Computed values

Calculations on ReB2-type RuB2 (under uniaxial strain of +2% in the [0001] direction, other dimensions fixed) with hybrid DFT (HSE06) (remark: without LO-TO splitting) yield a highest-frequency Γ mode without LO–TO splitting of 697 cm^-1.
Calculations on HfSnS4 in P3m1 (+1.5% (0001) biaxial strain) with rev-vdW-DF2 yield a theoretical min. direct gap of 1.622 eV.
With HSEsol, we obtain for PbSn2ZnS4 in Cm a bulk modulus B0 of 34 GPa.
With r²SCAN+D3(BJ), we obtain for NbOI2 in C2 an E_f of -1.6 eV/atom.